Computed values

At the DFT-r2SCAN level, tetragonal In1 Mg1 Rh4 Zn2 in P4/mmm shows a shear modulus of 77.1 GPa, a Young's modulus of 201 GPa, a Poisson ratio of 0.30, a density of 9.80 g/cm³, a hydrostatic bulk modulus of 170 GPa and a universal anisotropy index of 0.39.